H at an interstitial site in amorphous In-Zn oxide (In:Zn = 2:1 at. ratio), 168-atom sample no. 5
functional: DD-PBE0 + transition-state theory with r²SCAN prefactors
remark: a learned potential made the glass; the activation energy is too high, to judge by measurements
Arrhenius pre-exponential of the diffusivity as log10(D_0 in cm²/s), q = +1, T = 100–400 °C: -0.9

Zn2SnO4 in P4_122, no. 91, Ni_Sn
functional: HSE06
remark: this method missed its lab check on levels
emission linewidth at room temperature for hole capture by the -1 charge state: 0.63 eV

amorphous In2O3 (a-In2O3), In atom (with a share of the trapped electrons; neighbours O at 2.09, 2.14, 2.21 and 2.22 Å; nearest metal In at 3.16 Å; 4.34 Å from the defect) at interstitial H (charge -1; as a hydroxyl; nearest metals In at 2.5 Å, In at 2.7 Å, In at 2.8 Å, In at 2.9 Å and In at 2.9 Å)
functional: r2SCAN
remark: such values missed their lab check, which had only other elements; a learned potential made the glass; it may ionize in a larger cell; metals trap two of the electrons, and in HSE06 such forms are almost never as stable as charge +1; includes a lasting rearrangement of the glass
QCC C_Q for In-115: 224 MHz
quadrupolar asymmetry: 0.29

a free-standing (100) film of 6 cation layers cut from polar orthorhombic (Pca21) HfO2, polar axis c, with 1 × (O replaced by NH) on each face per 25 Å² cell
functional: one-shot HSE06 on r²SCAN+rVV10 orbitals and geometries
remark: not checked against measurements; the bare film is only metastable
substitution energy relative to the clean slab, per O replaced by NH, with NH3 as reactant and H2O as by-product (negative if exothermic): 0.984 eV

a bilayer of H-WSeTe (Se-W-Te from the bottom) in AbA CaC stacking, sites lettered from the bottom, anions in capitals
functional: HSE06-D3(BJ) on r²SCAN+rVV10 geometries
remark: not checked against measurements
potential step (top vacuum minus bottom vacuum): 1491.7 mV

SiGe (F-43m) with Be on 1.56% of the Ge sites (3.7×10²⁰ cm⁻³), ordered alloy, periodic array of neutral dopants, at the undoped r2SCAN lattice, no spin-orbit coupling
functional: LAK on r²SCAN geometries
remark: the same calculation in HSE06 missed its lab check
calculated host band gap change from the same number of free holes alone (jellium countercharge, no dopant atoms): 0.015 eV
optical effective mass for the same hole doping modelled by a uniform neutralising background instead of dopants: 0.335 mₑ
unscreened plasma frequency ħω_p (undoped host, same hole density, compensating jellium): 1.74 eV

monoclinic ZrO2 in P21/c, Ge on Zr's site next to Sr on Zr's site, charge -1, spin 1/2, about C1 symmetry, nucleus: O with 1 Ge at 1.85 Å, 1 O at 2.12 Å, 1 Zr at 2.17 Å and 1 Sr at 2.54 Å, 2.12 Å from the atom with the most spin
functional: HSE06
remark: this charge is never the stable one
integrated p spin density inside the atomic PAW sphere: 0.410 electrons

W on the Co sublattice at the Σ5 (310)[001] symmetric tilt GB of CoSi2 with the fluorite structure, substituting on the most open Co site, one solute atom per 0.89 nm²
functional: r2SCAN
remark: not checked against measurements; it has split into two defects; the solute relaxes over 1 Å off that site
segregation energy from its most stable form, off the lattice sites beside an empty Co site, in bulk CoSi2 (negative if bound): -2.57 eV

H at an interstitial site in amorphous In-Hf oxide (In:Hf = 5:1 at. ratio), charge -1, with H bonded to In at 1.82 Å, In at 2.04 Å, and 2.44 Å from the nearest O
functional: r2SCAN
remark: a learned potential made the glass; this method's wavenumbers just missed their lab check
frequency of the highest harmonic H mode: 1646 cm⁻¹
Bader charge of H: -0.47 e

amorphous indium gallium zinc oxide with an atomic ratio of In:Ga:Zn = 1:1:4, Zn atom (bonded to 3 O and 1 H; to 4 O without the defect; 1.81 Å from the defect) at an O vacancy holding one H (charge +1; as H on metal; the missing O was bonded to 1 Ga and 2 Zn; nearest metals Ga at 1.8 Å, Zn at 2.1 Å, Zn at 2.8 Å, Zn at 3.2 Å and Zn at 3.3 Å)
functional: HSE06 on r²SCAN geometries
remark: such values missed their lab check; a learned potential made the glass
nuclear quadrupole coupling constant C_Q of ⁶⁷Zn: 18.8 MHz

Co in Fm-3m, free-standing 3 nm thick (111) film, 15 atomic layers, 300 K, current along [1-21]
functional: PBEsol
remark: not checked against measurements
ballistic conductance per unit width for a Fermi level shift of -0.2 eV: 45.0 G₀/nm
ballistic conductance per unit width for a Fermi level shift of -0.1 eV: 47.4 G₀/nm
ballistic conductance per unit width for a Fermi level shift of +0.1 eV: 51.5 G₀/nm
ballistic conductance per unit width for a Fermi level shift of +0.2 eV: 54.5 G₀/nm

Si-I, (As_Si + S_Si) complex, in its lowest form at each charge
functional: HSE06
remark: a charge isn't stable at this strain
thermodynamic transition level +1/0 above the valence band edge for +2% biaxial strain on (001), in the most stable defect orientation: 0.831 eV

H_O in a-InNbO (In:Nb = 5:1), mean over sites
functional: HSE06 (relaxed in HSE06)
remark: a learned potential made the glass; not checked against measurements; the RPA puts such levels lower in energy; single trapped electrons weren't searched, and may be lower in hybrids; some of its traps are shallow in r2SCAN, and may ionise in a larger cell
charge-state transition level (+/-) under the CBM: -0.67 eV
(+1/-1) charge transition level below the conduction band minimum, after any downhill hop in each charge state: -0.90 eV

an extra Co atom in amorphous Ta3N5, charge +1, Fermi level at mid-gap, mean over cells' lowest sites
functional: HSE06 on r²SCAN geometries
remark: not checked against measurements; a learned potential made the glass; the glass settled further in some cells
solution energy referenced to the isolated Co atom: -4.33 eV

LaCl3(10-10) slab, reaction La* + 3 Cl* + NH3(g) → La vacancy + LaCl2(NH2)(g) + HCl(g) at a top La atom (originally bonded to 8 Cl), 1.96 nm² cell
functional: rev-vdW-DF2//r²SCAN+rVV10
remark: r2SCAN+rVV10 missed its lab check on which materials etch
overall energy of reaction per atom etched: 5.80 eV

amorphous indium gallium zinc oxide with an atomic ratio of In:Ga:Zn = 4:2:3, O atom (of those within 4 Å) whose 1s level changes most at an O vacancy holding one H (charge -1; with two electrons trapped on metals)
functional: r2SCAN
remark: such values missed their lab check; a learned potential made the glass; most sites may ionize in a larger cell; some sites include a lasting rearrangement of the glass; most sites are probably less stable than at charge +1
average absolute ¹⁷O quadrupole coupling constant C_Q for 23 sites: 3.92 MHz
minimum magnitude of the ¹⁷O quadrupolar coupling constant C_Q over 23 sites: 1.79 MHz
greatest magnitude of C_Q = e²qQ/h for ¹⁷O among 23 sites: 5.60 MHz
site-to-site variation in the absolute ¹⁷O quadrupole coupling constant C_Q (1σ, 23 sites): 1.26 MHz
⟨abs(C_Q)⟩ of ¹⁷O over 3 sites bonded to 2 In, 1 Ga and 1 Zn: 2.54 MHz
size of the quadrupole coupling C_Q of ¹⁷O, mean over the 5 sites where it's bonded to 3 In: 4.10 MHz